Calculated properties

The (001) surface of BaZnSe2 (Pnma) (22.8 Å film) was studied in PET-MAD-S 1.6 (machine-learned potential), where its surface energy σ equals 0.60 J/m².

A neutral missing palladium atom in ClF₃K₂Pd (Amm2, No. 38) (pure-element reservoirs, 28-atom supercell) was studied in r2SCAN, where its formation energy equals 3.60 eV.

Within MACE-MPA-0 (machine-learned potential), Ge₄SiSn (Cm, No. 8) is found to have a lowest optical phonon frequency at Γ (imaginary shown as negative) of 73.07 cm⁻¹.

Sb substituting for Mg in Mg2CdS2Se (Cmc21) (1 in 12) was studied in r2SCAN, where its net μ_spin per cell equals 1 μ_B and its maximum atom-resolved spin moment equals 0.343 μ_B.

Within PBEsol, cadmium on the vanadium site in scheelite-type O₄ScV (I4₁/a, No. 88) (site fraction 1/4) is found to have a net μ_spin per cell of 1 μ_B and a maximum atom-resolved spin moment of 0.602 μ_B.

Within PBEsol, Ag₂AuBi₂FrK₂ (C2/m, No. 12) is found to have a compression modulus of 20 GPa.

a ReSeTe(001) slab (F4̄3m, No. 216) (film 10.2 angstroms in thickness) was studied in HSE03+SOC, where its calculated energy band gap equals 0.00 eV.

a Cd₄HgS₄Se(010) slab (Imm2, No. 44) (film 8.3 angstroms in thickness) was studied in HISS, where its electron affinity (EA) equals 4.10 eV.